Calculated properties

* KTlCdSnTe4(010) surface in No. 23, d_slab = 4.2 Å: HSE06 average nearest-neighbour interatomic distance 2.996 angstrom, distance between the top and bottom atomic planes of the slab 2.852 angstrom, minimum interatomic distance 2.779 angstrom
* Fr2HgF2Cl2 in I4/mmm, (100) surface, 7.4 Å film: HSE06 average nearest-neighbour interatomic distance 2.633 angstrom, distance between the top and bottom atomic planes of the slab 5.511 angstrom, minimum interatomic distance 2.331 angstrom